Calculated properties

PBEsol run on intermetallic La2Au3Ag in Pmm2, No. 25, same cell size and shape as La2Au3Cu finished: density of states within about 0.2 eV of the Fermi level = 0.714 states/eV per atom, Drude plasma energy (mean over directions) = 4.765 eV, resistivity times mean free path, ρλ (mean over directions) = 12.85 10⁻¹⁶ Ω m²